DFT results

* SiO<sub>2</sub> on a 4H-SiC(11-20) substrate, O atom (bonded to 2 Si at 1.62 to 1.63 Å with an angle of 139°; 3.2 Å from the defect's centre; 3.5 Å into the amorphous SiO2 from the other interface) at interstitial C (charge -1; spin moment 1 μB; 4.5 Å into the amorphous SiO2 from the interface) in a stack: HSE06 ΔSCF (remark: atoms' shifts narrowly missed their lab check; one small model of the interface; the mean of any spin-split line) core-level O 1s binding-energy shift (relative to the mean line inside the amorphous SiO2 without the defect) -0.23 eV
* a 2-atom Mg cluster on β-Si3N4(10-10) with 4.5 NH2 and 4.5 NH per nm², unreacted with the surface: HSE06+D3(BJ)//r2SCAN+rVV10 (remark: the same calculation in r2SCAN+rVV10 missed its lab check) energy of the heaped or upright form less the flat-lying form -0.15 eV
* c-In<sub>2</sub>O<sub>3</sub>, (V<sub>In</sub>–Zr<sub>In</sub>) defect complex, charge -1, spin 1/2, on the In site with 6 O at a mean 2.18 Å and the In site with 6 O at a mean 2.19 Å, about C1 symmetry, nucleus: Zr with 6 O at 1.97 to 2.26 Å, part of the defect, 5.37 Å from the atom with the most spin: PBEsol on HSE06 geometries (remark: this charge is never the stable one; the isotropic part is numerically unsure by about 3 MHz; the isotropic part lacks core polarization) isotropic ⁹¹Zr hyperfine coupling a 0.23 MHz
* C in Fd-3m, cubic, (C<sub>i</sub>–As<sub>C</sub>) defect complex, charge +2, spin 1/2, about Cs symmetry, nucleus: C with 4 C at 1.48 to 1.58 Å, 2.2 Å from the atom with the most spin, mean of 2 alike: DFT-HSE06 isotropic ¹³C hyperfine coupling a 25.6 MHz, axial ¹³C hyperfine coupling b (A∥ = a + 2b) 2.60 MHz, net spin on the atom (in its Voronoi cell) 0.020 electrons, net s spin on the atom (in its PAW sphere) 0.004 electrons, net p spin on the atom (in its PAW sphere) 0.010 electrons
* wurtzite GaN in P6<sub>3</sub>mc, hexagonal, (Li<sub>i</sub>–Fe<sub>Ga</sub>) defect complex, charge 0, spin 2, about Cs symmetry, nucleus: N with 1 Li at 1.89 Å, 3 Ga at 1.93 to 1.97 Å and 1 Fe at 2.15 Å, 2.15 Å from the atom with the most spin, mean of 2 alike: PBEsol on HSE06 geometries isotropic ¹⁴N hyperfine coupling a 3.88 MHz, axial ¹⁴N hyperfine coupling b (A∥ = a + 2b) 0.82 MHz, quadrupole coupling eQVzz/h of ¹⁴N -0.93 MHz, net spin on the atom (in its Voronoi cell) 0.076 electrons
* amorphous Ga-Zn-O with Ga:Zn = 5:1, Ga atom (bonded to 5 O; to 4 O without the defect; 3.58 Å from the defect) at an O vacancy (charge +2; the missing O was bonded to 3 Ga; nearest metals Ga at 2.0 Å, Ga at 2.1 Å, Ga at 2.7 Å, Ga at 2.9 Å and Ga at 3.3 Å): DFT-r2SCAN (remark: such values missed their lab check; a learned potential made the glass; includes a lasting rearrangement of the glass) quadrupole coupling C_Q of ⁷¹Ga -13.0 MHz, field-gradient asymmetry η 0.52
* Si-terminated HfSi(210) (lattice constants b < c < a) with adsorbed SiBrN(CH<sub>3</sub>)<sub>2</sub>: optB88-vdW//rev-vdW-DF2 (remark: the same calculation in rev-vdW-DF2 missed its lab check) formation energy (against CH4(g), NH3(g), SiH4(g), HBr(g) and H2(g)) -1.02 eV
* HfSiO<sub>4</sub> in I4<sub>1</sub>/amd, tetragonal, La<sub>Hf</sub> defect, charge 0, spin 1/2, about C1 symmetry, nucleus: Si with 4 O at 1.59 to 1.65 Å, 1.65 Å from the atom with the most spin: PBEsol on HSE06 geometries (remark: the defect's images may have set the spin's place; the isotropic part lacks core polarization) isotropic ²⁹Si hyperfine coupling a 19.1 MHz, axial ²⁹Si hyperfine coupling b (A∥ = a + 2b) -0.69 MHz
* reaction SiN(C(CH3)(NCH(CH3)2))(CH(CH3)2)* → iPr-amd* + Si* on Ni/Si-terminated NiSi(010) (axes b < a < c), iPr-amd: N,N'-diisopropylacetamidinate: optB88-vdW//rev-vdW-DF2 (remark: the same calculation in rev-vdW-DF2 missed its lab check; the surface itself rearranges) activation barrier from the adsorbed reactant 0.59 eV
* Si in Fd-3m, cubic, K interstitial at the vacancy-type Frank partial, Burgers vector 1/3⟨111⟩, line along ⟨110⟩, fault plane (111), core structure: 5/7 ring, with every atom fourfold, one defect per 15.4 Å of line: dielectric-dependent r2SCAN hybrid on r2SCAN geometries (remark: the same calculation in r2SCAN missed its lab check) binding energy to the dislocation (positive if they attract, charge +1) 4.34 eV
* As vacancy in the interfacial region of pseudomorphic In<sub>0.5</sub>Al<sub>0.5</sub>As on In<sub>0.5</sub>Ga<sub>0.5</sub>As(001), 0.7 Å into the In0.5Ga0.5As from interface 1, at a site bonded to 1 Al + 1 Ga + 2 In: HISS (remark: one site in one model; the same calculation in HSE06 missed its lab check) effective correlation energy U (charge +2) -0.56 eV, effective correlation energy U (charge +1) 1.39 eV, effective correlation energy U (charge 0) -0.01 eV, effective correlation energy U (charge -1) 0.46 eV
* amorphous ZnSnO3, reaction Zn-O + H2O → Zn-OH + H-O of one molecule with one Zn-O bond, at one 2.01 Å bond picked for a low transition state, with the attacked Zn bonded to 4 O, and the leaving O to 2 Sn and 1 Zn at angles of 98° and 132° to the bond: PBE0-D3(BJ) on r2SCAN+rVV10 geometries (remark: barely checked against measurements; a learned potential made the glass; other bonds change too; probably about 0.2 eV too low, to judge by coupled cluster on molecules; the search is unsure in glasses with a metal) activation barrier (from the molecule's lowest state beside the bond) 0.48 eV
* PtAl in P2<sub>1</sub>3, cubic, isolated 1.22 nm thick (100) slab, thickness: 10 atomic layers, both terminations: Al/Pt, cut 0.92 Å above the next Al/Pt layer, top-face adsorbate: N (ordered, 4.2 atoms/nm²), T: 300 K, current: in-plane <100> axis of higher conductance: PBEsol + non-self-consistent spin-orbit coupling on rescaled r2SCAN geometries (remark: not checked against measurements) ballistic conductance per width 3.69 G₀/nm, ballistic conductance per cross-sectional area 0.235 ×10¹⁵ S/m², ratio to the bulk's ballistic conductance per area 1.19, ratio to the bulk's conductivity (at the same constant relaxation time) 0.941, ratio to the clean film's ballistic conductance (along the same crystal direction) 0.793
* short-circuited oxide capacitor of tetragonal PbTiO<sub>3</sub> (001) (P4mm) on SrRuO<sub>3</sub>(001) and under SrMoO<sub>3</sub>(001), both electrodes with SrO termination, 17 cation planes thick, ending in TiO2, cubic perovskite SrRuO3 and cubic perovskite SrMoO3 strained to fit the film, abrupt single-domain model, polarized away from the top interface, reached by spontaneous reversal from the opposite polarity, planes counted from the interface that the polarization points away from: r2SCAN+rVV10 (remark: not checked against measurements) mean cation Bader charge in cation plane 1 2.30 e, mean cation Bader charge in cation plane 2 1.43 e, mean cation Bader charge in cation plane 3 2.30 e, mean cation Bader charge in cation plane 4 1.43 e, mean cation Bader charge in cation plane 5 2.31 e, mean cation Bader charge in cation plane 6 1.43 e
* gas-phase reaction Ir(CH<sub>3</sub>O)F<sub>5</sub> + CH<sub>3</sub>OH → Ir(CH<sub>3</sub>O)<sub>2</sub>F<sub>4</sub> + HF: ωB97X-D3(BJ) Ir-O distance (new bond in the first product) 1.88 Å, Ir-O Mayer bond order (new bond in the first product) 1.03, Hirshfeld charge on the Ir in the first product 0.71 e, H-F distance (new bond in the second product) 0.93 Å, H-F Mayer bond order (new bond in the second product) 0.97
* the reaction H2* + Cl* → HCl* + H* on Al/Co-terminated CoAl(110) precovered with 7.7 Cl per nm², 0.91 nm² cell: rev-vdW-DF2 (remark: this method missed its lab check on clean surfaces' barriers; DFT didn't follow the whole path) reverse activation barrier from the separately adsorbed products 0.60 eV
* reaction Si<sub>3</sub>H<sub>8</sub>* → SiH<sub>3</sub>SiH<sub>2</sub>* + SiH<sub>3</sub>* on Si-terminated NbSi<sub>2</sub>(10-12) precovered with 7.8 CH<sub>3</sub>O per nm², 1.53 nm² of surface per periodic cell: optB88-vdW//rev-vdW-DF2 (remark: the same calculation in rev-vdW-DF2 missed its lab check on clean surfaces' barriers; the surface itself rearranges; only an estimate, as no saddle converged; it binds differently on the clean surface; the clean surface's value is doubtful) energy of the transition state less that on the clean surface, both relative to the gas 3.18 eV
* H_i in the interfacial region of HfSiO<sub>4</sub> on Si(001), 0.6 Å into the Si from interface 1, the upper (001) face of Si against HfSiO4, bonded to 1 O at charge +1, bonded to 2 Hf at charge -1: HISS (remark: one site in one model; its depth differs with its charge; the same calculation in HSE06 missed its lab check) transition level above valence band of Si (+1/-1) 1.35 eV
* ZnO in P6<sub>3</sub>mc, hexagonal, Al substituting for Zn at a c-type threading screw dislocation (TSD), b = [0001], line direction [0001], lowest-energy core found, one defect every 10.4 Å along the line: DFT-r2SCAN distance from Al to its nearest atom (in the bulk, charge +1) 1.79 Å, Löwdin charge of Al (in the bulk, charge +1) 1.10 e
* Ge dangling bond with three O back-bonds plus an added Cl atom near the interface between GeO<sub>2</sub> and Ge(001), depth in a-GeO<sub>2</sub> = 3.6 Å, relative to interface 2: DFT-HSE06 (remark: one site in one model; shallow levels aren't counted; a lower structure may be missing) stable charge across the gap of Ge 0.00 e
* amorphous-phase La<sub>2</sub>Hf<sub>2</sub>O<sub>7</sub>, reaction La-O + NH3 → La-NH2 + H-O of one molecule with one La-O bond, lowest located in a site search for this bond type: r2SCAN on r2SCAN+rVV10 geometries (remark: barely checked against measurements; a learned potential made the glass; probably about 0.2 eV too low, to judge by coupled cluster on molecules; the search is unsure in glasses with a metal; the energy may include a settling of the glass) transition-state energy (relative to the free gas and the empty glass) 0.37 eV
* reaction Hf(N(CH3)2)2* + H* → Hf(N(CH3)2)* + HN(CH3)2* on Hf/N-terminated HfN(100): harmonic transition-state theory on optB88-vdW//rev-vdW-DF2 (remark: the same calculation in rev-vdW-DF2 missed its lab check on barriers; the saddle is only one stage's, and another may be higher; a much lower path may exist; DFT didn't follow the whole path) log10 of the forward rate constant in s⁻¹ (200 °C, per site at unit coverages) -14.8, log10 of the forward rate constant in s⁻¹ (300 °C, per site at unit coverages) -9.8, log10 of the forward rate constant in s⁻¹ (400 °C, per site at unit coverages) -6.4, log10 of the backward rate constant in s⁻¹ (300 °C, per site at unit coverages) 7.4
* a shorted capacitor of wurtzite AlN (0001) between Ru(0001) electrodes, 8 cation planes thick, hcp Ru strained to fit the film, abrupt single-domain model, with 1 N added for each outermost cation at its top interface, at the bottom electrode: PBEsol with a finer k-mesh on r2SCAN+rVV10 geometries (remark: the same calculation in r2SCAN+rVV10 missed its lab check; includes any change in the interface's bonding) change in the electron barrier on polarization switching (pointing away from the electrode minus toward it) -0.05 eV
* atomic Cl on the N-terminated ε-TaN(10-11) surface, 1.2 Cl atoms/nm², most stable site: BEEF-vdW on rescaled rev-vdW-DF2 geometries (remark: the same calculation in rev-vdW-DF2 missed its lab check on pure metals) adsorption energy (Cl taken from gaseous HCl minus ½ H2, negative if exothermic) -2.36 eV